First-principles data

Hf₂Pt₂SnGe (Pm)
functional: DFT-HSE06
calculated least direct gap: 1.33 eV
calculated band gap with spin-orbit coupling: 1.23 eV
calculated least direct gap with spin-orbit coupling: 1.23 eV